With HISS, we obtain for an O vacancy decorated with H and F near the interface of amorphous SiO2 on amorphous InGaZnO4 (6.4 Å into the amorphous InGaZnO4 from interface 1) (remark: one site in one model; shallow levels aren't counted) a thermodynamically stable charge state for all Fermi levels in the gap of amorphous InGaZnO4 of 2 e. Calculations on Al substituting for Ga, with H added, near the a-Al2O3/a-InGaZnO4 interface (2.6 Å into the amorphous InGaZnO4 from interface 2) with HISS (remark: one site in one model; shallow levels aren't counted) yield a thermodynamically stable charge state for all Fermi levels in the gap of amorphous InGaZnO4 of 1 e.